Computed values

At the HSE06 level, Al(C) in CN4Si2 (Aea2) (remark: further charges may be stable) shows a ZPL of the conduction-band-to-defect transition (initial charge state 0) of 3.64 eV, a reorganisation energy λ for electron capture by a centre of charge 0 of 1.06 eV, a mean phonon energy ħω for electron capture at q = 0 of 80 meV, a classical barrier height E_b for radiationless electron capture at defect charge 0 of 1.56 eV, a peak photon energy emitted if electron capture by the 0 charge state is radiative of 2.57 eV and a luminescence band width at 300 K for capture of an electron by the defect with charge 0 of 0.72 eV.
At the r2SCAN+rVV10 level, the rock salt AmSb (111) surface (top layer a half layer of Sb, then Am) shows a local moment on the americium atoms nearest the surface of 6.38 μB.
According to HSE06, a nearest-neighbor C(Si)–V(Si) pair in zinc blende Si0.5Ge0.5 (F-43m) (ordered alloy) (remark: C_Si–v_Si(-2) can rearrange into a lower defect; C_Si–v_Si can rearrange into a lower defect; C_Si(0) can rearrange into a lower defect) has a binding energy (energy cost of separating the pair) for E_F at the CBM of 0.17 eV.
At the r2SCAN level, the F4LiSc (001) surface (I41/a) (top layer 2 F, then LiSc, from the bulk band edges) shows an E_vac − E_CBM of 3.04 eV.
According to r2SCAN with HSE06 band edges, B3Ca4KO9 (Ama2) (remark: only lower bounds) has a p-type limit of E_F − E_V of 1.05 eV and an n-type pinning energy below the conduction band minimum of 1.74 eV.
According to HSE06, B vacancy in Ca5(BO3)3F (Cm) (remark: further charges may be stable) has a (2+/1+) double donor level above the valence band of 0.55 eV, a (2+/1+) double donor level below the conduction band of 5.49 eV, a (1+/1-) transition level above the valence band of 2.14 eV, a (1+/1-) transition level below the conduction band of 3.90 eV, a (1-/3-) transition level above the valence band of 4.02 eV and a (1-/3-) transition level below the conduction band of 2.02 eV.
According to r2SCAN+rVV10 with HSE06 band edges, As on S's site in ScAsS3 (Pnma) (site 4c at 0.3 0.25 0.21, in the growth that favours it most) has a formation energy with the Fermi level at midgap of 1.14 eV.
According to HSE06, the Ag2C2CaO6 (01-18) surface (R-3) (top layer O, then AgO, from the bulk band edges) has a valence band maximum below the vacuum level of 6.70 eV.
At the r2SCAN level, the ordered Ta0.25Nb0.75Ru (001) surface (P4/mmm) (top layer a half layer of Nb, then Ru) shows an E_surf of 2.63 J m-2.
According to r2SCAN with HSE06 band edges, In on Si's site in open-framework Si (Si24) (Cmcm) (site 8f at 0 0.24 0.05, in the growth that favours it most) has a formation energy E_f of the defect with charge 0 for a Fermi level at the top of the valence band of 1.59 eV and a formation energy E_f of the defect with charge -1 for a Fermi level at the top of the valence band of 1.62 eV.
According to HSE06, V(Se) in ordered Mg0.5Zn0.5Se (Cm) (2a position with (x, y, z) = (0.93, 0, 0.32)) has a (2+/0) transition level above the valence band of 1.75 eV, a (2+/0) transition level below the conduction band of 1.25 eV, a (0/1-) acceptor level above the valence band of 2.86 eV, a (0/1-) acceptor level below the conduction band of 0.13 eV, a (1-/2-) double acceptor level above the valence band of 2.89 eV and a (1-/2-) double acceptor level below the conduction band of 0.11 eV.
According to r2SCAN with HSE06 band edges, F(Se) in Cu2Se3Ti (C2/m) (Wyckoff position 4i (0.09, 0, 0.84), at the chemical potential limit that most favours the defect) (remark: further charges may be stable) has a formation energy E_f of the defect with charge +1 for a Fermi level at the top of the valence band of 1.12 eV and a formation energy E_f of the defect with charge 0 for a Fermi level at the top of the valence band of 1.86 eV.